Within HSE, Mn2AgAl3 [P4/mmm] is found to have a mean density of states in a window of roughly ±0.2 eV centred on EF of 0.271 states/eV per atom, an electron spin polarization in an energy window around EF of -23.62 % and a highest spin moment of any atom of 3.558 μ_B.
Ge-site Ga in Cu2CdGeSe2Te2 [C2] (1 in every 4 substituted) was studied in r²SCAN, where its substitutional energy equals -0.84 eV.